Simulation summary

rev-vdW-DF2 run on SiH3N(CH3)2* → SiH2N(CH3)2* + H* on the Ni-terminated (100) surface of δ-Ni2Si (b < a < c setting) with 2.9 PF3/nm² preadsorbed, A = 1.05 nm² (remark: this method missed its lab check on clean surfaces' barriers; the layer rearranges into a higher form than its reference, and a lower one may exist) finished: transition-state energy relative to the gas-phase reactant = -1.86 eV, transition-state destabilisation relative to the clean surface, both energies referenced to the gas (positive = less stable) = 0.24 eV
rev-vdW-DF2 run on reaction Mo(CH2CHCH2)Cp(CO)2* → MoCp(CO)2* + CH2CHCH2* on Mo(321) precovered with 10.8 NH per nm², A = 1.67 nm² (remark: this method missed its lab check on clean surfaces' barriers; only an estimate, as no saddle converged) finished: transition-state energy relative to the gas-phase reactant = 0.61 eV
RPBE//rev-vdW-DF2 run on elementary step Al(CH3)2Cl* → Al(CH3)2* + Cl* over Al/Co-terminated CoAl(110) with 14.3 Al adatoms per nm², A = 0.91 nm² (remark: further bonds break past the saddle) finished: transition-state energy relative to the gas-phase reactant = -0.77 eV
rev-vdW-DF2 run on reaction Ir(EtCp)(cod)* → Ir(EtCp)* + cod* on Ir(211) precovered with 7.7 O per nm², 1.82 nm² cell, cod: 1,5-cyclooctadiene (remark: this method missed its lab check on clean surfaces' barriers; any barrier to entering the layer is left out) finished: transition-state energy relative to the gas-phase reactant = -0.91 eV
rev-vdW-DF2 run on Ru(CH2CHCHCH2)(CO)3* dissociation into Ru(CO)3* and CH2CHCHCH2* on O-precovered Ru(0001) (10.1 O/nm²), A = 1.59 nm² (remark: this method missed its lab check on clean surfaces' barriers; the barrier may be too high, as the path starts above the reactants' lowest state; only an estimate, as no saddle converged) finished: transition-state energy relative to the gas-phase reactant = -0.76 eV, transition-state destabilisation relative to the clean surface, both energies referenced to the gas (positive = less stable) = 3.15 eV
r2SCAN+rVV10//rev-vdW-DF2 run on reaction NiCp(NO)* → Ni(NO)* + (Cp)* on Ni/Si-terminated NiSi(111) precovered with 4.3 I per nm², A = 1.16 nm² (remark: the same calculation in rev-vdW-DF2 missed its lab check on clean surfaces' barriers; the saddle has no imaginary mode on a rigid slab; the layer rearranges into a higher form than its reference, and a lower one may exist; DFT didn't follow the whole path; the saddle is mainly another motion than the bond's breaking; further bonds break past the saddle) finished: transition-state energy relative to the gas-phase reactant = -0.76 eV, transition-state destabilisation relative to the clean surface, both energies referenced to the gas (positive = less stable) = 1.26 eV
rev-vdW-DF2 run on elementary step Rh(acac)3* → Rh(acac)2* + acac* on Rh(211) with 0.6 CH3 nm⁻² preadsorbed, 1.78 nm² cell, acac: acetylacetonate (remark: this method missed its lab check on clean surfaces' barriers; any barrier to entering the layer is left out; DFT didn't follow the whole path) finished: transition-state energy relative to the gas-phase reactant = -1.90 eV
optB88-vdW//rev-vdW-DF2 run on surface reaction CO2* → CO* + O* over Si-terminated Mo3Si(110) with a preadsorbed O density of 17.0 per nm², A = 1.35 nm² (remark: the same calculation in rev-vdW-DF2 missed its lab check on clean surfaces' barriers; the layer has a lower arrangement that the search missed; the surface itself rearranges; counts from the reactant's rearranged layer; the top may be too high, as its layer is in a higher form than the reactant's; the search may have missed a lower arrangement of the layer; may include a further rebuilding of the surface) finished: transition-state energy relative to the gas-phase reactant = 1.26 eV
RPBE//rev-vdW-DF2 run on the reaction SiHCl3* → SiCl3* + H* on Si-terminated TaSi2(10-12) precovered with 3.9 N(CH3)2 per nm², 1.53 nm² cell (remark: the barrier may be too low, as DFT didn't follow the whole path) finished: transition-state energy relative to the gas-phase reactant = 2.09 eV
RPBE//rev-vdW-DF2 run on reaction SiHCl3* → SiCl3* + H* on Si-terminated PtSi(011) (axes b < a < c) precovered with 15.8 Si per nm², A = 1.58 nm² (remark: the saddle has no imaginary mode on a rigid slab; the search may have missed a lower arrangement of the layer) finished: transition-state energy relative to the gas-phase reactant = 1.32 eV
r2SCAN+rVV10//rev-vdW-DF2 run on elementary step Si2H6(ads) → SiH3SiH2(ads) + H(ads) on CsCl-structured RuSi(110) terminated by both Ru and Si, at CO precoverage of 6.2 nm⁻², A = 0.97 nm² (remark: the same calculation in rev-vdW-DF2 missed its lab check on clean surfaces' barriers; the saddle has no imaginary mode on a rigid slab; any barrier to entering the layer is left out) finished: transition-state energy relative to the gas-phase reactant = -0.62 eV
RPBE//rev-vdW-DF2 run on elementary step SiH2I2* → SiH2I* + I* over Co/Si-terminated CoSi(100) with 20.5 Co adatoms per nm², A = 1.17 nm² (remark: further bonds break past the saddle) finished: transition-state energy relative to the gas-phase reactant = 0.08 eV